Compound; Space group; Functional; Result
praseodymium orthotantalate (PrTaO4); P21/c; r²SCAN shifted to the HSE06 gap; "refractive index for 589 nm light polarised at an angle of 38° to the a-axis 2.11; n (λ = 589 nm, E at 48° to c) 2.14; refractive index for 589 nm light polarised parallel to the b-axis 2.15"
RbSrMoF6; Imma; r²SCAN+U shifted to the HSE06 gap; "index of refraction along a at a wavelength of 589 nm 1.50; refractive index for 589 nm light polarised parallel to the b-axis 1.52; refractive index along the c axis at 589 nm 1.52"
Na2PbCoO4; I-4; r²SCAN+U shifted to the HSE06 gap; "RI at 589 nm (polarization ⊥ c) 2.47; refractive index along the c axis at 589 nm 2.03"
Ag2SnTe2; C2/c; r²SCAN+rVV10 shifted to the HSE06 gap; "n (λ = 589 nm, E at 18° to c) 2.99; refractive index for 589 nm light polarised at an angle of 59° to the a-axis 4.77; refractive index for 589 nm light polarised parallel to the b-axis 5.51"
ordered Cs0.5K0.5FeS2; C2; r²SCAN+rVV10 shifted to the HSE06 gap; "refractive index for 589 nm light polarised parallel to the b-axis 2.26; 589 nm index of refraction with vibration direction approximately normal to (100) 2.32; n (λ = 589 nm, E at 3° to c) 2.66"
K2CdSnBr6; R3; r²SCAN+rVV10 shifted to the HSE06 gap; "RI at 589 nm (polarization ⊥ c) 2.15; refractive index along the c axis at 589 nm 2.13"
Cs2CuFe3F12; P-1; r²SCAN+U shifted to the HSE06 gap; "index of refraction at 589 nm along a principal axis tilted 52° from b 1.59; n (λ = 589 nm, E at 31° to c) 1.63; refractive index for 589 nm light polarised at an angle of 13° to the a-axis 1.68"
NaUI4Br2; C2; r²SCAN+U shifted to the HSE06 gap; "refractive index for 589 nm light polarised parallel to the b-axis 2.54; n (λ = 589 nm, E at 46° to c) 2.66; refractive index for 589 nm light polarised at an angle of 24° to the a-axis 2.84"